First-principles data

When an O atom (bonded to 1 In, 1 Ga and 1 Zn; to 1 In, 1 Ga and 2 Zn without the defect; 2.64 Å from the defect) at an O vacancy (charge 0; the missing O was bonded to 1 In, 1 Ga and 1 Zn; nearest metals Zn at 1.6 Å, Ga at 1.9 Å, In at 1.9 Å, Ga at 2.6 Å and Ga at 3.0 Å) in InGaZnO4 in the amorphous state is calculated with LAK on r2SCAN geometries (remark: such values missed their lab check; a learned potential made the glass; the sign means little, as η is near 1), the quadrupole coupling C_Q of ¹⁷O is -3.07 MHz.